SiH2I2* → SiH2I* + I* on Si-terminated CoSi2(111) with 3.4 EtCp nm⁻² preadsorbed, periodic surface cell of 1.49 square nanometres
functional: RPBE//rev-vdW-DF2
remark: the layer has a lower arrangement that the search missed; a lower path may have been missed; no saddle, and the path may rise further; the reactant is unbound in this method, so this means little
proposed-path barrier height above the adsorbed initial state: 2.26 eV